Calculated properties

NaH2F2(BF4) (C2, monoclinic) by r2SCAN+rVV10 -> mass density 2.10 g/cm³, energy above the convex hull of competing phases 43 meV per atom, E_coh 4.29 eV atom⁻¹
Bi2OS2 (P4/nmm, tetragonal) by rev-vdW-DF2 -> formation energy from the elements -0.75 eV atom⁻¹
Pt7Ag (Fm-3m) by DFT (r2SCAN) -> net spin moment 0.00 μB/atom
Ba2PdCd (Amm2, orthorhombic) by PBEsol with the coupling to phonons -> electronic specific heat coefficient γ 9.99 mJ/(mol K²)
CaLu2Po4 (P2/m) by r2SCAN+rVV10 -> mass density 8.27 g/cm³, energy above the convex hull of competing phases 15 meV per atom, E_coh 4.33 eV atom⁻¹
Li3VS4 (I-42m, tetragonal) by DFT (r2SCAN) -> maximum electromechanical coupling coefficient k_t² 1.8 %, highest longitudinal piezoelectric charge constant 10.3 pC/N, maximum longitudinal piezoelectric constant e33 0.26 C/m², maximum effective transverse piezoelectric coefficient e31,f 0.33 C/m², maximum longitudinal piezoelectric voltage coefficient 126.4 mV m/N, (e31,f²/ε)_max 1.4 GPa
Ta2O5 (C2/m) by DFT (r2SCAN) -> mass density 7.59 g/cm³, energy above the convex hull of competing phases 14 meV per atom, E_coh 7.38 eV atom⁻¹; vs lab value: Ta2O5 (rhombic): cohesive energy = 7.1745 eV per atom (0 K); Ta2O5 (β, orthorhombic): density = 8.18 g/cm³
Ti2O3(C2O4) (P2/m) by r2SCAN+rVV10 -> net spin moment 0.00 μB/atom
InSiP2N5 (P2_12_12_1, orthorhombic) by hybrid DFT (HSE06) -> calculated minimum direct band gap 3.06 eV
Y2BiO2 (I4/mmm) by r2SCAN+rVV10, from the optical spectrum -> Drude plasma frequency 4.85 eV
CaPt3P (P4/nmm) by r2SCAN+rVV10 -> solar absorptance of a flat surface 44 %, −Re(ε)/Im(ε) at a wavelength of 633 nm 0.01, optical reflectivity at a wavelength of 633 nm 58 %
CsTaS3 (Cmc21) by hybrid DFT (HSE06) -> calculated band-gap energy 1.26 eV
AuSbSe (Pca2_1, orthorhombic) by r2SCAN+D4 -> net spin moment 0.00 μB/atom
MgNiN (P-6m2, hexagonal) by r2SCAN+rVV10 -> formation energy from the elements -0.40 eV atom⁻¹
BaPbTi2O6 (I4mm) by DFT (r2SCAN) -> formation energy from the elements -2.97 eV atom⁻¹
BaSi(BO3)2 (R-3, rhombohedral) by hybrid DFT (HSE06) (remark: without LO-TO splitting) -> highest phonon wavenumber at q = 0 (without LO–TO splitting) 1280 cm-1